According to PBE, RhSn4 (space group R-3m) has a volume per atom of 25.2 A^3/atom.

At the r2SCAN level, the (211) surface of AuCu3-type YTl3 (space group Pm-3m) shows a surface formation energy of 0.67 J m⁻².

At the HSE06 level, CsRb2LiCl4 (space group P4/mmm) shows a calculated VBM–CBM gap of 6.24 eV.

According to r2SCAN, YbCrO3 (space group Pnma) has a total magnetic moment per atom of 0.00 μB/atom.